Computed values

r2SCAN gives Y2ZrZn (P4mm) (on the lattice of Sc2ZrZn) a mean distance to the nearest neighbour of 2.927 Å and a mean distance from the Y site to its first shell of neighbours of 3.259 Å.
HSE06 predicts that MgAgGaSe₃ (Cm) has a theoretical band gap of 1.27 eV.